Nb₃Al (Pm-3n)
functional: PBEsol on rescaled r2SCAN geometries
bulk density of states at the Fermi level: 1.70 states/(eV atom)

OsAl (Pm-3m)
functional: PBEsol on rescaled r2SCAN geometries
bulk density of states at the Fermi level: 0.643 states/(eV atom)

OsSi (Pm-3m)
functional: PBEsol on rescaled r2SCAN geometries
bulk density of states at the Fermi level: 0.135 states/(eV atom)

Ni (Fm-3m)
functional: r2SCAN on rescaled PBEsol geometries
bulk density of states at the Fermi level: 1.20 states/(eV atom)